Simulation summary

Formula  Case  Method  Remark  Result
SiO2(101) (α-cristobalite, 4.9 single silanols/nm²)  band of the Si-O stretch of O bonded to Hf and Si (mixed with the Hf-O stretch of O bonded to Hf and Si; one mode per cell) at the reacting site before the step O-HfCl3* + NH3 → O-HfCl2(NH2)* + HCl (earlier: HfCl4 binds at O-H and loses Cl as HCl), 1.6 nm² supercell  PBEsol  not checked against measurements; rough, from few k-points  infrared intensity (per cell, summed over both in-plane directions) 240 km/mol
Si(100)-(2×1):H with one H bonded to each Si of every dimer  band of the wag of CH2 bonded to C and Si (mixed with the rock of CH3 bonded to C; one mode per cell) at the reacting site after the step Si-H* + Si(nPr)Cl3 → Si-Si(nPr)Cl2* + HCl, 1.2 nm² supercell  rev-vdW-DF2  not checked against measurements; the product may have lower forms  infrared intensity (per cell, field normal to the surface) 0.8 km/mol
hydroxylated (0001) surface of α-Al2O3 at a bridging OH coverage of 15.3 nm⁻²  band of the bend of OH bonded to two Al (mixed with the bend of OH bonded to two Al and Mo; the 2nd highest in wavenumber of 4 such; 2 modes per cell) at the reacting site after the step O-H* + MoOCl4 → O-MoOCl3* + HCl, 1.4 nm² supercell  r2SCAN+rVV10  not checked against measurements; the product may have lower forms  infrared intensity (per cell, field normal to the surface) 32 km/mol
β-Si3N4(0001) with NH2 and NH coverages of 6.0 and 6.0 nm⁻²  band of the bend of NH bonded to two Si (mixed with the antisymmetric Si-N stretch of NH bonded to two Si; the higher in wavenumber of 2 such; one mode per cell) at the reacting site after the step N-H* + MoCl5 → N-MoCl4* + HCl, 1.5 nm² supercell  r2SCAN+rVV10  not checked against measurements; the product may have lower forms  infrared intensity (per cell, field normal to the surface) 20 km/mol
(-111) facet of monoclinic HfO2 hydroxylated to 2.3 terminal and 2.3 bridging OH sites per nm²  band of the antisymmetric deformation of CH3 bonded to Si (6 modes per cell) at the reacting site after the step O-H* + SiMe3Cl → O-SiMe3* + HCl, 1.3 nm² supercell  PBEsol  not checked against measurements; the product may have lower forms; rough, from few k-points  infrared intensity (per cell, summed over both in-plane directions) 11 km/mol